hydroxylated monoclinic HfO2(-111), with 2.3 terminal OH and 2.3 bridging OH per nm², Hf atom (in C8H21HfN2O; bonded to 2 N and O, and to 2 O of the surface) of the adsorbed product of the step O-Hf(NEt2)3* + H2O → O-Hf(NEt2)2(OH)* + HNEt2 (earlier: Hf(NEt2)4 binds at O-H and loses NEt2 as HNEt2), coverage 0.76 per nm² by PBEsol ΔSCF on r2SCAN+rVV10 geometries (remark: its lab check passed, but had no case like this; its calibration, in a metal, may not carry over; the product may have lower forms; less sure for a transition metal in a compound) -> binding energy Eb of the hafnium 4f7/2 level with respect to the vacuum level of the surface without adsorbates (calibrated to one measured line) 20.57 eV